Computed values

- Cs<sub>2</sub>FeO<sub>4</sub> (Pnma): r²SCAN atomic volume 21.0 Å^3/atom
- Ti<sub>3</sub>NbAl<sub>2</sub>(01-11) surface (P-3m1): r²SCAN surface formation energy 2.25 J m-2
- Bi<sub>14</sub>CrO<sub>24</sub> (P1): r²SCAN net spin moment 0.00 μ_B/atom
- KNaCl2 (R-3m): TDDFT on the F centre (PBE0, in an embedded cluster) mean F-band absorption energy E<sub>abs</sub> from time-dependent DFT 2.68 eV, TD-DFT energy of the lowest component of the F-centre absorption band 2.68 eV, F-center band splitting (TDDFT) 0.00 eV
- Ca16IrSi7O32 (Cm): r²SCAN (remark: the magnetic order is undecided) largest atomic magnetic moment 0.30 Bohr magnetons, μ<sub>0M</sub> 0.01 T, FM stabilisation energy against the most favourable competing order 0.0 meV per magnetic atom
- Y<sub>2</sub>IrGa<sub>3</sub>(011) surface (Pmc2<sub>1</sub>): r²SCAN+rVV10 surface formation energy 1.41 J m-2
- MgZrN<sub>2</sub> (I4<sub>1</sub>/amd): DD-RSH-CAM with spin-orbit coupling calculated VBM–CBM gap 1.73 eV
- BaV<sub>2</sub>O<sub>6</sub>(010) surface (C222), atoms: as cut, against: SiC: HSE06, as a correction to r²SCAN IP (HSE06) 5.76 eV, depth of the HSE06 conduction band minimum below the vacuum level 1.25 eV
- GaSiO<sub>3</sub> (I4<sub>1</sub>/a): HSE06 calculated smallest direct gap 4.43 eV, calculated SOC-corrected band gap 4.41 eV
- Zr<sub>2</sub>GaSb<sub>3</sub>(110) surface (P-4m2): r²SCAN surface formation energy 1.06 J m-2
- Mo<sub>7</sub>CS<sub>16</sub> (Cm): r²SCAN+D4 compression modulus 50 GPa
- Ca<sub>8</sub>La<sub>8</sub>Mn<sub>7</sub>Fe<sub>8</sub>VO<sub>48</sub> (P1): r²SCAN+U density 5.64 g/cc, energy relative to competing phases 8 meV/atom